Q: What does r2SCAN meta-GGA give for Ti3NbFe2 [#123]?
A: The elastic constant C33 is 263.4 GPa, the elastic constant C44 is 82.67 GPa, the Poisson's ratio (Hill average) is 0.301, the longitudinal speed of sound in a polycrystal is 6.500 km/s, the transverse speed of sound in a polycrystal is 3.466 km/s and the elastic Debye temperature is 474.8 K.

Q: What does SOGGA give for TaRhAl5 [#123]?
A: The elastic constant C33 is 249.3 GPa, the elastic constant C44 is 80.87 GPa, the Poisson's ratio (Hill average) is 0.285, the longitudinal speed of sound in a polycrystal is 6.096 km/s, the transverse speed of sound in a polycrystal is 3.345 km/s and the elastic Debye temperature is 441.5 K.

Q: What does HSEsol give for Sc2FeAl4Sn2 [#139]?
A: The elastic constant C33 is 190.7 GPa, the elastic constant C44 is 28.84 GPa, the Poisson's ratio (Hill average) is 0.282, the longitudinal speed of sound in a polycrystal is 5.718 km/s, the transverse speed of sound in a polycrystal is 3.148 km/s and the elastic Debye temperature is 396.4 K.

Q: What does HSE06 hybrid DFT give for RhAg7 [#225]?
A: The elastic constant C33 is 126.4 GPa, the elastic constant C44 is 48.59 GPa, the Poisson's ratio (Hill average) is 0.362, the longitudinal speed of sound in a polycrystal is 3.748 km/s, the transverse speed of sound in a polycrystal is 1.744 km/s and the elastic Debye temperature is 227.2 K.

Task: estimate the HSE06 hybrid DFT result for Mo3GaC2 [#194].
Answer: elastic constant C33 375.6 GPa, elastic constant C44 126.2 GPa, Poisson's ratio (Hill average) 0.280, longitudinal speed of sound in a polycrystal 6.901 km/s, transverse speed of sound in a polycrystal 3.814 km/s and elastic Debye temperature 549.9 K

Task: estimate the DFT (PBEsol) result for RbK4CuAs2 [#166].
Answer: elastic constant C33 45.68 GPa, elastic constant C44 2.84 GPa, Poisson's ratio (Hill average) 0.330, longitudinal speed of sound in a polycrystal 3.079 km/s, transverse speed of sound in a polycrystal 1.550 km/s and elastic Debye temperature 165.1 K

Q: What does HSE06 hybrid DFT give for Ca4SbS2Cl [#139]?
A: The elastic constant C33 is 86.88 GPa, the elastic constant C44 is 24.94 GPa, the Poisson's ratio (Hill average) is 0.225, the longitudinal speed of sound in a polycrystal is 5.334 km/s, the transverse speed of sound in a polycrystal is 3.177 km/s and the elastic Debye temperature is 352.4 K.

Task: estimate the DFT (PBEsol) result for Ba2TaO4 [#139].
Answer: elastic constant C33 210.5 GPa, elastic constant C44 38.82 GPa, Poisson's ratio (Hill average) 0.309, longitudinal speed of sound in a polycrystal 5.048 km/s, transverse speed of sound in a polycrystal 2.654 km/s and elastic Debye temperature 353.1 K

Task: estimate the DFT (PBEsol) result for Ba4Pd4Li3AuZn4 [#160].
Answer: elastic constant C33 58.84 GPa, elastic constant C44 11.89 GPa, Poisson's ratio (Hill average) 0.332, longitudinal speed of sound in a polycrystal 3.205 km/s, transverse speed of sound in a polycrystal 1.608 km/s and elastic Debye temperature 187.3 K

Q: What does DFT (PBEsol) give for Pd4Ni4Si3Ge [I4mm]?
A: The elastic constant C33 is 352.5 GPa, the elastic constant C44 is 75.92 GPa, the Poisson's ratio (Hill average) is 0.341, the longitudinal speed of sound in a polycrystal is 5.779 km/s, the transverse speed of sound in a polycrystal is 2.842 km/s and the elastic Debye temperature is 407.9 K.

Q: What does HSE06 hybrid DFT give for CaTiH4 [R-3m]?
A: The elastic constant C33 is 193.6 GPa, the elastic constant C44 is 62.82 GPa, the Poisson's ratio (Hill average) is 0.222, the longitudinal speed of sound in a polycrystal is 7.723 km/s, the transverse speed of sound in a polycrystal is 4.616 km/s and the elastic Debye temperature is 723.1 K.

Task: estimate the DFT (PBEsol) result for Hf2Ni4ZnAl [#164].
Answer: elastic constant C33 265.3 GPa, elastic constant C44 62.96 GPa, Poisson's ratio (Hill average) 0.332, longitudinal speed of sound in a polycrystal 4.998 km/s, transverse speed of sound in a polycrystal 2.508 km/s and elastic Debye temperature 347.9 K